Computed values

According to DFT-r2SCAN, Sc3FeAu2 (P4/mmm) has a magnitude of the spin contribution to the iron magnetic moment in the presence of SOC of 2.42 μB.
At the r2SCAN+rVV10 level, monoclinic ULaRb2Se4 (P2/m) shows a magnitude of the spin contribution to the uranium magnetic moment in the presence of SOC of 2.56 μB.
According to DFT-r2SCAN, trigonal OsY2Ba3O9 (P-3m1) has a magnitude of the spin contribution to the osmium magnetic moment in the presence of SOC of 0.85 μB and a net spin moment with SOC of 1.91 μB per formula unit.
According to r2SCAN+U, monoclinic NpRb2Cl8 (C2/m) has a magnitude of the spin contribution to the neptunium magnetic moment in the presence of SOC of 2.73 μB and a net spin moment with SOC of 2.88 μB per formula unit.